Calculated properties

Calculations on V on Ag's site at the 1/2⟨110⟩ edge dislocation in Ag (Fm-3m) (Burgers vector 1/2⟨110⟩, line along ⟨112⟩, glide plane (111), one defect per 9.9 Å of line) with PBEsol yield a distance from V to its nearest atom (at the core) of 2.77 Å, a Löwdin charge of V (at the core) of 0.14 e, a Hirshfeld moment of V (at the core) of 2.46 μB, a distance of its best site from the core's centre of 6.3 Å and an excess Voronoi volume of its best site in the clean core of -1.3 %.

With HSE06, we obtain for B on Si's site next to interstitial H in HfSiO4 (I41/amd) (charge -1, spin 1/2, about C1 symmetry, nucleus: Si with 4 O at 1.65 to 1.69 Å, 2.49 Å from the atom with the most spin) (remark: this charge is never the stable one) a net spin on the atom (in its Voronoi cell) of 0.148 electrons, a net s spin on the atom (in its PAW sphere) of 0.012 electrons, a net p spin on the atom (in its PAW sphere) of 0.036 electrons and a net d spin on the atom (in its PAW sphere) of 0.025 electrons.

Calculations on the reaction (MeCp)* → cyclo[C(CH2)CHCHCHCH]* + H* on Si-terminated HfSi(210) (axes b < c < a) with rev-vdW-DF2 (remark: not checked against measurements) yield a reaction energy (each species adsorbed separately) of 0.27 eV.

Calculations on the recoil ejection of MoH from the surface of initially adsorbate-free Mo(110) slab with H added at an areal density of 7.2 nm⁻² (outward-normal kick to the whole MoH group incl. shared ligands, 10 Mo-Mo, 1 Mo-H and 2 H-Mo bonds to the surface, Mo 1.11 Å below the highest atom, 0.84 nm² cell, 0 K) with RPBE on r2SCAN geometries (remark: the same calculation in r2SCAN missed its lab check on differences between elements' cohesive energies) yield a frozen-atom removal energy (to take neutral MoH far away with every atom frozen) of 8.14 eV.

Calculations on a surface Zr atom (bonded to 6 O, and to N of the adsorbate; 1.0 Å below the adsorbate-free surface's top heavy atom) beside the adsorbed product of the step O-H* + Zr(NEtMe)4 → O-Zr(NEtMe)3* + HNEtMe on hydroxylated monoclinic ZrO2(001), with 7.5 bridging OH per nm² (coverage 0.93 per nm²) with r2SCAN ΔSCF on r2SCAN+rVV10 geometries (remark: its lab check passed, but had no case like this; the product may have lower forms; less sure for a transition metal in a compound) yield a core-level Zr 3d5/2 binding-energy shift (relative to the substrate's own line) of -0.07 eV, an initial-state part of the Zr 3d5/2 shift (relative to the substrate's own line) of -0.05 eV and a final-state (screening) part of the Zr 3d5/2 shift (relative to the substrate's own line) of -0.02 eV.

Calculations on lead- and fluorine-doped TiO2 anatase (1 Pb in place of titanium and 2 F in place of oxygen in 16 formula units) (space group P-4m2, lowest-energy configuration sampled, fully relaxed at zero pressure) with r2SCAN+rVV10 (remark: not checked against measurements) yield a share of O in the valence band edge of 0.61, a share of Pb in the valence band edge of 0.28, a share of Ti in the valence band edge of 0.10 and a share of Ti in the conduction band edge of 0.98.

Calculations on an O atom (neighbours In at 2.14 Å (which has 5 O), In at 2.15 Å (5 O), In at 2.26 Å (6 O), In at 2.40 Å (5 O); 2.37 Å from the defect) at an O vacancy (charge +2; the missing O was bonded to 4 In; nearest metals In at 2.1 Å, In at 2.2 Å, In at 2.5 Å, In at 2.6 Å and Zn at 3.4 Å) in amorphous In-Ga-Zn oxide (In:Ga:Zn = 10:1:1) (1 eV broadening, energy scale calibrated to ZnO's measured peak) with r2SCAN with a full core hole (remark: not checked against measurements; a learned potential made the glass) yield a peak cross-section of the O K-edge absorption (1st of 3 peaks) of 1.01 Mb, a peak cross-section of the O K-edge absorption (2nd of 3 peaks) of 0.75 Mb and a peak cross-section of the O K-edge absorption (3rd of 3 peaks) of 0.38 Mb.

Calculations on the decomposition of surface-bound CH3C(CH3)NCHCH to surface-bound CH3CCH3 and CHCHN on aluminum-terminated NiAl(100) with RPBE//rev-vdW-DF2 (remark: not checked against measurements) yield a reaction energy (each species adsorbed separately) of -0.65 eV.

Calculations on an O atom (neighbours Ga at 1.83 Å (which has 4 O), Ga at 1.86 Å (4 O), Zn at 2.09 Å (3 O); 3.44 Å from the defect) at an O vacancy holding one H (charge 0; as H on metal; the missing O was bonded to 1 Ga and 3 Zn; nearest metals Zn at 1.8 Å, Ga at 1.9 Å, Zn at 1.9 Å, Zn at 2.0 Å and Zn at 3.7 Å) in amorphous Ga-Zn-O with Ga:Zn = 1:1 with r²SCAN (remark: not checked against measurements; a learned potential made the glass; it may ionize in a larger cell; this form is never the stable one in HSE06) yield an isotropic ¹⁷O hyperfine coupling of -93.0 MHz, a principal ¹⁷O hyperfine value (smallest in size) of -86.0 MHz, a principal ¹⁷O hyperfine value (middle in size) of -86.0 MHz and a principal ¹⁷O hyperfine value (largest in size) of -107 MHz.

Calculations on H on O's site in α-Al2O3 (R-3c) (charge +1) with r2SCAN + T-matrix (remark: not checked against measurements; the defect's scattering is probably a little low; a charged defect's resonance can depend on the cell's size) yield a lowest resonant phonon-scattering frequency (sharp or broad, from the scattering phase shifts) of 11 THz.

Calculations on vacancy-mediated migration of vanadium in IrO2 (P4_2/mnm) (at an Ir lattice site with a paired Ir vacancy, rich limits bounded by the pure elements or by spontaneously forming vacancies, no competing compounds included) with optB86b-vdW on r2SCAN geometries (remark: the same calculation in r2SCAN missed its lab check; diffusion in real samples may be far faster) yield an activation energy of diffusion with equilibrium vacancies (Ir-rich) of 6.92 eV and an activation energy of diffusion with equilibrium vacancies (O-rich) of 4.09 eV.

Calculations on a surface F atom (bonded to Hf, and to Mg of the adsorbate; 0.1 Å above the adsorbate-free surface's top heavy atom) beside intact adsorbed MgCp2 on fluorinated monoclinic HfO2(-111) surface (18.3 F/nm²) (θ = 0.76 nm⁻²) with r2SCAN on r2SCAN+rVV10 geometries (remark: the surface is metastable, as it has a lower form; partly dissociated, with a bond stretched by over 18%; a bond of the surface opens) yield a Bader charge of F (ground state) of -0.78 e and a Bader charge of F (with the core hole, counting its charge) of -0.01 e.

Calculations on the band of the N-C stretch of CH2 bonded to C and N (mixed with the N-C stretch of CH3 bonded to N; the higher in wavenumber of 2 such; one mode per cell) at the reacting site before the step N-Hf(NH2)(NEtMe)2* + NH3 → N-Hf(NH2)2(NEtMe)* + HNEtMe (earlier: Hf(NEtMe)4 binds at N-H and loses NEtMe as HNEtMe, then NH3 replaces the grafted group's NEtMe with NH2, releasing HNEtMe) on β-Si3N4(0001) with 6.0 NH2 and 6.0 NH per nm² (1.5 nm² cell) with PBEsol (remark: such values missed their lab check in r2SCAN+rVV10) yield a harmonic wavenumber of 1164 cm-1.

With HSE06 on r2SCAN geometries, we obtain for an In atom (bonded to 5 O; to 6 O without the defect; 2.59 Å from the defect) at an O vacancy holding two H (charge +2; as one H on metal and a hydroxyl; the missing O was bonded to 2 In and 2 Zn; nearest metals Zn at 2.2 Å, In at 2.2 Å, Zn at 2.3 Å, In at 2.6 Å and In at 2.9 Å) in amorphous In-Zn oxide (In:Zn = 2:1) (remark: such values missed their lab check, which had only other elements; a learned potential made the glass; includes a lasting rearrangement of the glass; the sign means little, as η is near 1) a quadrupole coupling C_Q of ¹¹⁵In of -253 MHz.

Calculations on tin substituting for silicon complexed with sulfur substituting for oxygen in low quartz (SiO2) (charge -1, spin 1/2, about C1 symmetry, nucleus: S with 1 Si at 2.04 Å and 1 Sn at 2.49 Å, part of the defect, 2.49 Å from the atom with the most spin) with HSE06 (remark: the isotropic part lacks core polarization) yield an isotropic ³³S hyperfine coupling a of 40.4 MHz and an axial ³³S hyperfine coupling b (A∥ = a + 2b) of 31.2 MHz.

With LAK on r2SCAN geometries, we obtain for an O atom (bonded to 2 In, 1 Ga and 1 Zn; 3.37 Å from the defect) at interstitial H (charge -1; as a hydroxyl; nearest metals Ga at 2.6 Å, In at 2.7 Å, In at 2.7 Å, Zn at 2.8 Å and Zn at 2.8 Å) in amorphous phase of In-Ga-Zn-O with 3:1:2 cation stoichiometry (remark: such values missed their lab check; a learned potential made the glass; metals trap two of the electrons, and in HSE06 such forms are almost never as stable as charge +1; includes a lasting rearrangement of the glass) a quadrupole coupling C_Q of ¹⁷O of 1.97 MHz.

With r²SCAN, we obtain for C on P's site next to S on P's site in zinc-blende InP (F-43m) (in its lowest form at each charge) a relaxation volume (charge 0) of -20.6 Å³, a slope of the formation energy with tensile biaxial strain in the (001) plane (charge 0, minimum over orientations) of 76 meV/%, a slope of the formation energy with tensile biaxial strain in the (001) plane (charge 0, maximum over orientations) of 82 meV/%, a slope of the formation energy with tensile strain under uniaxial stress along [110] (charge 0, minimum over orientations) of 34 meV/% and a slope of the formation energy with tensile strain under uniaxial stress along [110] (charge 0, maximum over orientations) of 42 meV/%.

With CCSD(T)//ωB97X-D3(BJ), we obtain for the gas-phase ion-pair formation e⁻ + GeMe3(OSiH3) → GeMe3⁺ + SiH3O⁻ + e⁻ (remark: not checked against measurements) a thermochemical threshold energy at 0 K of 8.02 eV.

Calculations on HO2⁻-mediated oxidation of the Si-Si bond of SiF3-Si(SiH3)2GeH3 (cluster model for SiGe) in water (microsolvated by 3 additional H2O, c(etchant) = 1 mol/L, oxidation in multiple steps) with LC-ωPBE-D3(BJ)/SMD//B3LYP-D4 (remark: this method missed its lab check) yield a Gibbs energy barrier at 25 °C (largest rise from the reactants or any minimum reached first) of 57.5 kJ/mol and a log10 of the Eyring rate per bond in s⁻¹ (25 °C, 1 mol/L of etchant) of 2.7.

With LC-ωPBE-D3(BJ)/SMD//B3LYP-D4, we obtain for the reaction of H2O with Si(OH)3(SiH2F) in water to give SiH3F and Si(OH)4 (pure water as a continuum only, non-dissociated solutes at 1 mol/L) (remark: checked against only a few measurements) a Gibbs energy of reaction at 25 °C of -123.5 kJ/mol.

With PBEsol, we obtain for polar Pca2₁ HfO2 containing Sc on 12.5% of cation sites together with compensating O-site vacancies on 3.12% of O sites (film orientation (001), biaxial strain +2%, one Hf28Sc4O62 SQS, switching path: uniform, via Pbcm, oxygen through the cation planes) (remark: not checked against measurements; includes an atom's hop to another site) a switching barrier of 160.6 meV per formula unit, an energy of the reversed state relative to the start, with the dopants left in place of 12.0 meV per formula unit and a spontaneous polarization (half the charge switched along c) of 68.8 μC/cm².

With r²SCAN, we obtain for an In atom (bonded to 6 O; 3.70 Å from the defect) at an O vacancy with one H 4.4 Å away (charge +1; as H on metal; the missing O was bonded to 2 Ga and 1 Zn; the metals nearest to the vacant site are Ga at 1.8 Å, Ga at 2.0 Å, Zn at 2.7 Å, Zn at 2.9 Å and Zn at 3.2 Å) in non-crystalline InGaZnO4 formed by cooling at 3 kelvin per picosecond (remark: such values missed their lab check, which had only other elements; a learned potential made the glass) a quadrupole coupling C_Q of ¹¹⁵In of 188 MHz and a field-gradient asymmetry η of 0.70.

With r2SCAN on r2SCAN+rVV10 geometries, we obtain for intact adsorbed Si(OEt)4 on pristine GaAs(110) (θ = 0.74 nm⁻²) a shift of the vacuum level by the adsorbate (relative to the adsorbate-free surface) of -1.35 eV.

Calculations on Co on Si's site near the interface of pseudomorphic Si0.75Ge0.25 on Si(001) (2.1 Å from interface 1 on the Si0.75Ge0.25 side, site with 4 Si neighbors) with TASK (remark: one site in one model; not converged with the cell's size) yield an effective correlation energy U (charge 0) of 0.26 eV.